## orthorhombic WMo (Cmm2), +1% biaxial strain parallel to (001)
WC results
average DOS within approximately ±0.2 eV of the Fermi level: 0.574 states/eV per atom
energy relative to the unstrained structure: 4.873 meV per atom
mean biaxial stress (tension positive): 4.806 GPa

## tetragonal IrNi8 (I4/mmm)
HSEsol results
average DOS within approximately ±0.2 eV of the Fermi level: 0.268 states/eV per atom
spin polarization around the Fermi energy: -23.33 %
maximum site-projected spin moment: 1.037 μ_B

## tetragonal PtNi2Ga (I-4m2)
r2SCAN results
average DOS within approximately ±0.2 eV of the Fermi level: 1.255 states/eV per atom
average Fermi velocity: 2.194 10⁵ m/s

## hcp Al (P63/mmc), -0.8% uniaxial strain along [0001]
r²SCAN+D3(BJ) results
average DOS within approximately ±0.2 eV of the Fermi level: 0.384 states/eV per atom
average Fermi velocity: 14.91 10⁵ m/s

## orthorhombic PtFe2Ni5 (Cmmm)
PBEsol results
average DOS within approximately ±0.2 eV of the Fermi level: 1.056 states/eV per atom
spin polarization around the Fermi energy: -64.33 %
maximum site-projected spin moment: 2.870 μ_B
MAE (positive for easy axis): -0.202 meV per atom
magnetocrystalline anisotropy energy density (positive for an easy axis): -2.860 MJ/m³
orbital magnetic moment of the most magnetic element: 0.069 μ_B

## tetragonal Sc5Sb4Se (I4/m), [100] axis strained uniaxially by +0.75%
M11-L results
average DOS within approximately ±0.2 eV of the Fermi level: 0.350 states/eV per atom

## CaPdCuGa2 (I-4m2), at 5 GPa
vdW-DF-C09 results
average DOS within approximately ±0.2 eV of the Fermi level: 0.505 states/eV per atom

## InAg2Sb (P21/m)
r2SCAN results
average DOS within approximately ±0.2 eV of the Fermi level: 0.334 states/eV per atom